{"compound": "Fe5Co6Ga", "space_group": "Immm, no. 71", "method": "r2SCAN", "E_f [eV/atom]": -0.25}